DFT results

According to RPBE//rev-vdW-DF2, CN on the Al-terminated (110) surface of D0₂₃ ZrAl3 (remark: the same calculation in rev-vdW-DF2 missed its lab check) has a ΔE_form with CH4, NH3 and H2 gases as the energy reference of 2.33 eV. According to RPBE//rev-vdW-DF2, Ni(cyclo[CCHCHCHCH])(CH2CHCH2) adsorbed on Al-terminated NiAl(100) (remark: the same calculation in rev-vdW-DF2 missed its lab check; an adsorbate's ring lies on the surface, and has nearly left its metal) has a reaction energy of formation from solid nickel, gaseous CH4 and gaseous H2 of 8.54 eV. According to harmonic transition-state theory on r²SCAN+rVV10//rev-vdW-DF2, the reaction ZrCpCl3* + SiCl3* → ZrCpCl2* + SiCl4* on Si-terminated ZrSi2(021) (axes c < a < b) (remark: the same calculation in rev-vdW-DF2 missed its lab check on barriers; only an estimate, as no saddle converged; further bonds break past the saddle) has a log10 of the site-normalized forward rate constant in s⁻¹ at unit coverages, 200 °C of 4.4, a log10 of the site-normalized forward rate constant in s⁻¹ at unit coverages, 300 °C of 5.8, a log10 of the site-normalized forward rate constant in s⁻¹ at unit coverages, 400 °C of 6.8 and a log10 of the reverse reaction rate per site in s⁻¹ at unit coverages and 300 °C of 11.6. At the PBEsol on r²SCAN geometries level, vacancy-mediated migration of molybdenum in NbSi2 (P6222) (substitutional on the Nb site, paired with V_Nb) (remark: the same calculation in r2SCAN missed its lab check; an upper bound) shows a Q at fixed vacancy concentration of 4.97 eV. According to HSE06 ΔSCF, a Si atom (bonded to 4 C at 1.87 to 1.92 Å; 2.9 Å from the defect's centre; 3.2 Å into the 4H-SiC from the interface at the Si face (0001) of 4H-SiC) at a regular C-C bond with added O (charge 0; 0.5 Å into the 4H-SiC from the interface at the Si face (0001) of 4H-SiC) in a stack of SiO2 on 4H-SiC(0001) and (000-1) (model 4) (remark: atoms' shifts narrowly missed their lab check; one small model of the interface; a bond of the stack has broken; the named bond stays whole, and another breaks; the frozen core made Si's shifts 12% too large in test molecules) has a Si 2p binding energy shift with respect to the same atom without the defect of 0.02 eV. According to r²SCAN+rVV10//rev-vdW-DF2, the reaction cyclo[CCCHCHCHCH]* → cyclo[CCCCHCHCH]* + H* on Si/Ti-terminated Ti5Si3(0001) (remark: the same calculation in rev-vdW-DF2 missed its lab check; run without spin, with rev-vdW-DF2's change with spin added; the program warned about an electronic state) has an intrinsic activation energy of the surface step, from the adsorbed reactant of 1.32 eV. According to optB86b-vdW on r²SCAN geometries, vacancy-mediated migration of gallium in AlRu (Pm-3m) (substitutional on the Ru site, paired with V_Ru) (remark: not checked against measurements) has a solute–vacancy binding enthalpy at 0 K (positive when the pair is bound) of 0.27 eV. According to LAK on r²SCAN geometries, an O atom (bonded to 1 In and 2 Ga at 1.82 to 2.21 Å) (the highest in coupling of 3 such) in non-crystalline In-Ga oxide of metal composition In:Ga = 1:5 (defect-free quenched configuration #6) (remark: such values missed their lab check; a learned potential made the glass) has a NQCC C_Q for ¹⁷O of 5.72 MHz.